Computed values

crystal; space group; system; functional; remark; result
2H-WSe2 (P63/mmc) with Ti on 12.5% of the W sites (2.0×10²¹ cm⁻³); -; bulk layered crystal, periodic array of neutral dopants, at the undoped r2SCAN+rVV10 lattice, no spin-orbit coupling; r2SCAN on r2SCAN+rVV10 geometries; "not checked against measurements; its carriers are neither clearly free nor bound; the valence band edge is ill-defined"; "doping-induced shift of the lowest VBM-derived level -0.640 eV; spectral weight of the lowest sublevel of the split valence band edge 15 %; change in energy with doping of the next-to-lowest level arising from valence band edge splitting 0.371 eV; spectral weight of the second-lowest VBM-derived level 83 %"
α-Al₂O₃; R3̄c; Ga–Cu defect pair (Ga_Al–Cuᵢ), charge 0, spin 1/2, about C3 symmetry, nucleus: Al with 6 O at 1.84 to 1.99 Å, 3.35 Å from the atom with the most spin, mean of 3 alike; r2SCAN on HSE06 geometries; this charge is never the stable one; site spin magnetisation (Voronoi-cell integration) 0.001 electrons
α-cristobalite SiO₂(101) surface with 4.9 single silanol groups/nm²; -; "reaction O-SiCl3* + H2O + pyridine → O-SiCl2(OH)* + pyridine·HCl (co-reactant's ligand exchange; following O-H* + SiCl4 → O-SiCl3* + HCl; the grafted Si is bonded to one O of the surface), 1.63 nm² surface cell"; HSE06-D3(BJ)//r2SCAN+rVV10 with a ωB97M-V cluster correction; "r2SCAN+rVV10 missed its lab check on barriers; a higher saddle may lie on the way; the saddle covers only a later part of the step"; "energy barrier relative to the adsorbed reactants 0.25 eV; transition-state energy relative to the separated reactants -1.50 eV; overall barrier height including desorption, max(E_j − E_i) over all states i and later states j 1.57 eV"
amorphous In-Zn-O with In:Zn = 1:1; -; O atom (bonded to 4 In at 2.08 to 2.44 Å), pristine, quenched model 7; HSE06 on r2SCAN geometries; "such values missed their lab check; a learned potential made the glass"; C_Q (e²qQ/h) of ¹⁷O -2.26 MHz
rutile SnO₂; -; P substituting for O, spin state with total moment 1 μB for defect charge +4 and 0 μB for defect charge +3; HSE06 hybrid DFT; "it has rearranged away from the named sites; one charge is never the lowest (negative U); the same atoms are lower as another defect; an unsure charge correction; such values missed their lab check"; "relaxation energy in charge state +4, from the equilibrium geometry of charge state +3 0.55 eV; Huang–Rhys factor for lattice relaxation after the charge-state change +3 → +4, evaluated in charge state +4 13; energy of the effective phonon mode at charge +4, 1D configuration coordinate for the +4/+3 transition 29 meV; energy of the effective phonon mode at charge +3, 1D configuration coordinate for the +4/+3 transition 23 meV; PL FWHM (0 K, hole capture, initial charge +3) 0.44 eV"
H/Si(111) (1 ML, on-top sites); -; ordered monolayer of the alkene C8H3F5 (Si-H* + R-CH=CH2 → Si-CH2CH2R*, R = pentafluorophenyl), molecular coverage 3.13 nm⁻², 2 per periodic cell; optB88-vdW on rev-vdW-DF2 geometries; "this kind of calculation missed its lab check; such changes were mostly too negative"; work function change upon coating (vacuum level shift, no band bending) 0.92 eV
m-HfO₂; -; C–Ca defect pair (C_O–Ca_Hf), charge 0, spin 1, on the O site with 3 Hf at a mean 2.08 Å, about C1 symmetry, nucleus: O with 3 Hf at 2.02 to 2.10 Å, 2.67 Å from the atom with the most spin; r2SCAN on HSE06 geometries; -; site spin magnetisation (Voronoi-cell integration) 0.054 electrons
bare CoSi2(111), ending in a Si-Co-Si trilayer; -; ordered monolayer of the thiol C6H6S (R-SH → RS* + ½ H2, R = phenyl), molecular coverage 3.28 nm⁻², 2 per periodic cell; rev-vdW-DF2; -; "avg. no. of bonds to substrate 2 per molecule; average S(molecule)–Si(surface) bond distance 2.24 Å; average S(molecule)–Co(surface) bond distance 2.33 Å"
rutile TiO₂, clean (110) surface; -; ordered monolayer of the sulfonic acid C4H10O3S (R-SO3H → RSO3* + H*, R = butyl, H* on a surface anion), molecular coverage 3.49 nm⁻², 2 per periodic cell; r2SCAN+rVV10 on rev-vdW-DF2 geometries; "not checked against measurements; sensitive to the slab's thickness"; ΔE_rxn per molecule (vs uncoated surface + gas, negative if favourable) -2.37 eV
single Cu atom adsorbed on Pt(111) at a biaxial strain of −3%; -; -; r2SCAN+rVV10; the program warned about an electronic state; "distance to the closest Pt atom at the energetically most favorable site 2.47 Å; adsorption height at the most stable site, measured from the clean surface's topmost atom 1.90 Å; Bader charge at the most stable site 0.42 e; absolute Hirshfeld spin moment of the adatom at its most stable site 0.00 Bohr magnetons; energy cost of moving from the fcc to the hcp hollow 0.051 eV"
aqueous cleavage of the Si-O bond of Si(CH3)2-O in the ring Si(CH3)2O(SiH2O)3 (a cluster model of a low-k organosilicate) by acid hydrolysis with H3O⁺; -; associative pathway, 3 additional explicit waters, etchant concentration 1 mol/L; ωB97M-V/C-PCM//B3LYP-D4; "this method missed its lab check; the change with temperature is unreliable; probably too high, as the hydronium must stay beside the bond"; "log10 of the per-bond transition state theory rate in s⁻¹ at 80 °C in 1 M etchant -3.8; log10 of the per-bond transition state theory rate in s⁻¹ at 160 °C in 1 M etchant -2.5"
Ge-O bond breaking in the cluster Ge(GeH₃)₃-OGeH₃, modelling the native oxide of germanium, by HF in aqueous solution; -; associative pathway, 3 additional explicit waters, etchant concentration 1 mol/L; B3LYP-D4/C-PCM; "this method missed its lab check; rough, as its top isn't a saddle"; free-energy increase ΔG at 25 °C between the two states identified by ωB97M-V as setting the barrier 60.3 kJ mol⁻¹
amorphous In-Ga-O with In:Ga = 1:1; -; "O atom (bonded to 2 In and 1 Ga; 3.04 Å from the defect) at two interstitial H from a split H2 (charge 0; as one H on metal and a hydroxyl; the metals nearest to either H are In at 1.8 Å, Ga at 2.3 Å, In at 2.7 Å, In at 2.7 Å and In at 2.8 Å)"; HSE06 on r2SCAN geometries; "such values missed their lab check; a learned potential made the glass"; C_Q (e²qQ/h) of ¹⁷O 5.43 MHz
bare Ru(10-10); -; ordered monolayer of the thiol C4H10S (R-SH → RS* + ½ H2, R = butyl); rev-vdW-DF2; this kind of calculation missed its lab check; surface density that minimises the energy per molecule, of the two values 3.49 and 4.36 4.36 molecules/nm²
aqueous cleavage of the Si-O bond of Si(OH)2F-OH by two HF; -; 3 additional explicit water molecules, 1 M preassociated etchant, associative pathway; B3LYP-D4/C-PCM; this method missed its lab check; free-energy increase ΔG at 25 °C between the two states identified by ωB97M-V as setting the barrier 45.2 kJ mol⁻¹
single Pd adatom on bare C54-TiSi2(001); -; with any surface reaction taken into account; DFT (PBEsol); "the same calculation in r2SCAN+rVV10 missed its lab check; may include a change of the surface itself; it reacts with the surface, and a lower structure may well be missing; the thin slab distorts; the surface is metastable, as it has a lower form"; energy released on adsorbing a free atom from vacuum (positive if exothermic) 5.45 eV
a regular Si-Si bond with added F near the interface of SiO2 on Si0.5Ge0.5(001) strained to Si; -; 1.6 Å into the Si0.5Ge0.5 from interface 1; HSE06 hybrid DFT; "one site in one model; its depth differs with its charge; this method missed its lab check"; (+1/-1) charge transition level above the VBM of Si₀.₅Ge₀.₅ 0.37 eV
MgO; Fm3̄m; O-site vacancy, spin state with total moment 0 μB for defect charge +2 and 1 μB for defect charge +1; r2SCAN meta-GGA; -; "configuration-coordinate difference ΔQ between the q = +2 and q = +1 equilibrium geometries 1.39 amu^½ Å; maximum atomic displacement between charge states +2 and +1 0.09 Å"
GaN(10-10), with one NH2 on each top Ga and one H on each top N; -; etch step *Ga + *NH + HF(g) + NH3(g) → *Ga-F + *NH-H + NH3(g) (HF splitting its H-F bond over Ga and NH, with NH3 as the proton's relay), 0.99 nm² cell; r2SCAN+rVV10; "not checked against measurements; a barrierless path may exist; a higher saddle may lie on the way; other bonds change too; the saddle covers only a later part of the step; the saddle covers only part of the step"; activation energy E_a of the reverse reaction from an intermediate 0.67 eV
HfB₂; P6/mmm; H in an interstitial position, H₂ partial pressure of 1 bar, provided no compound precipitates; PBEsol on rescaled r2SCAN geometries; not checked against measurements; "log10 of the equilibrium concentration of dissolved H in atoms per host atom at 100 °C -24.5; log10 of the equilibrium concentration of dissolved H in atoms per host atom at 400 °C -15.2; log10 of the equilibrium concentration of dissolved H in atoms per host atom at 800 °C -10.9"
amorphous In-Zn-O with In:Zn = 2:1; -; "In atom (bonded to 5 O; 2.80 Å from the defect) at two interstitial H from a split H2 (charge 0; as one H on metal and a hydroxyl; the metals nearest to either H are Zn at 1.7 Å, In at 2.1 Å, In at 2.6 Å, In at 2.8 Å and In at 2.9 Å)"; r2SCAN meta-GGA; "not checked against measurements; a learned potential made the glass; with the core hole its sign may differ"; "initial-state indium 1s core-electron binding energy minus its mean value in the film without defects 0.24 eV; In 1s binding energy shift in the initial-state approximation, relative to the same atom without the defect 0.25 eV"
Al/Ru-terminated RuAl(110) with one Al atom 4.2 Å below the surface replaced by Sb; -; -; BEEF-vdW on rescaled rev-vdW-DF2 geometries; the same calculation in rev-vdW-DF2 missed its lab check on pure metals; substitutional impurity formation energy (μ_Sb set by gaseous SbH₃ minus 3/2 H₂, μ_Al by bulk solid Al) -0.24 eV
Cl/W(110) at a coverage of 4.7 atoms/nm²; -; recoil ejection of W from the surface, outward kick perpendicular to the surface on the W atom (10 W-W plus 2 W-Cl surface bonds, 1.83 Å below the top atom), 0.85 nm² supercell at 0 K, one trajectory after 13.31 eV recoil; r2SCAN molecular dynamics; -; "rise in potential energy 158.46 fs into the simulation 10.79 eV; rise in potential energy 203.11 fs into the simulation 10.54 eV; rise in potential energy 252.23 fs into the simulation 10.72 eV; rise in potential energy 314.75 fs into the simulation 9.78 eV; rise in potential energy 377.26 fs into the simulation 10.34 eV"
reactant complex of the gas-phase oxidative addition IrCp + H2O → IrHCp(OH); -; spin multiplicity 3; PW6B95-D3(BJ)//ωB97X-D3(BJ); "not checked against measurements; strong spin-orbit coupling is left out"; 298 K enthalpy referenced to the isolated reactants -87.9 kJ mol⁻¹
clean (110) surface of molybdenum; -; "band of the in-plane vibration of H bonded to three Mo (mixed with the up-and-down vibration of H bonded to three Mo; 4 modes per cell) at the reacting site after the step H2 → H* + H* (H2 dissociates at a bond to H), 1.1 nm² supercell"; rev-vdW-DF2; "not checked against measurements; the product may have lower forms"; surface-normal component of the infrared intensity per cell 0.8 km/mol
gas-phase formation of InH₃ and HF from InH₂F and H₂ by protonolysis; -; -; transition-state theory with Eckart tunneling on ωB97M-V//ωB97X-D3(BJ); this method missed its lab check on rates; "common logarithm of the limiting high-pressure reaction probability per collision at 100 °C -14.0; common logarithm of the limiting high-pressure reaction probability per collision at 200 °C -11.8; common logarithm of the limiting high-pressure reaction probability per collision at 300 °C -10.3; common logarithm of the limiting high-pressure reaction probability per collision at 400 °C -9.2"
amorphous In-Ga-O with In:Ga = 1:2; -; "O atom (bonded to 1 In and 3 Ga; to 1 In and 2 Ga without the defect; 2.34 Å from the defect) at an O vacancy (charge +2; the missing O was bonded to 3 Ga; nearest metals Ga at 2.0 Å, Ga at 2.1 Å, Ga at 2.2 Å, In at 3.2 Å and Ga at 3.7 Å)"; r2SCAN meta-GGA; "not checked against measurements; a learned potential made the glass; includes a lasting rearrangement of the glass; without the cell's charged background, about 0.2 eV higher per unit of positive charge; with the core hole its sign may differ"; "initial-state oxygen 1s core-electron binding energy minus its mean value in the film without defects 0.75 eV; O 1s binding energy shift in the initial-state approximation, relative to the same atom without the defect 0.54 eV"
otherwise H-terminated Ge(001)-(2×1); -; "reaction AsH2* + H* → AsH* + H2(g) (elimination from an adsorbed fragment; the group's H leaves with the other site's H) at the two atoms of one dimer (Ge-AsH2 and Ge-H), surface cell area 2.56 nm²"; RPBE//r2SCAN+rVV10; not checked against measurements; "forward reaction barrier, E_a,fwd 1.51 eV; energetic span δE, max(E_j − E_i) with state j after state i, desorption included 1.51 eV"
amorphous In-Zn-O with In:Zn = 5:1; -; "In atom (bonded to 6 O; 3.92 Å from the defect) at an O vacancy holding two H (charge 0; as two H on metals; the missing O was bonded to 3 In; nearest metals In at 1.8 Å, In at 2.2 Å, In at 2.3 Å, In at 3.1 Å and In at 3.3 Å)"; r2SCAN meta-GGA; "not checked against measurements; a learned potential made the glass; includes a lasting rearrangement of the glass; with the core hole its sign may differ"; "initial-state indium 1s core-electron binding energy minus its mean value in the film without defects -0.72 eV; In 1s binding energy shift in the initial-state approximation, relative to the same atom without the defect -0.33 eV"
gaseous Mg(SiMe3)2; -; name: bis(trimethylsilyl)magnesium; binary-encounter-Bethe (BEB) theory on G0W0 levels//ωB97X-D3(BJ); not checked against measurements; "8 eV total electron ionisation (EI) cross-section 0.210 Å²; 10 eV total electron ionisation (EI) cross-section 1.20 Å²; 12 eV total electron ionisation (EI) cross-section 3.13 Å²; 15 eV total electron ionisation (EI) cross-section 7.01 Å²; 20 eV total electron ionisation (EI) cross-section 14.8 Å²; 30 eV total electron ionisation (EI) cross-section 24.6 Å²"
aqueous conversion of [Mn(HNO3)(OH)(H2O)4]²⁺ (octahedral, quintet, ligand bound by 1 O, protonated at O) to [Mn(NO3)(H2O)4]²⁺ (octahedral, quintet, ligand bound by 2 O); -; "balanced by liquid water; ligand, in any protonation state: nitrate"; LC-ωPBE-D3(BJ)/SMD//B3LYP-D4 with no outer waters; not checked against measurements; standard free energy change ΔG° at 25 °C 9.4 kJ mol⁻¹
2H-MoS₂; P6₃/mmc; F–O defect pair (F_S–O_S), 2H polytype, at the measured lattice, charge +1, C3v symmetry, local vibrational mode: the 3rd highest of 3, mostly of atoms other than the defect's O and F, in a phonon gap; RPBE; its lab check passed, but had no case like this; harmonic frequency 250 1/cm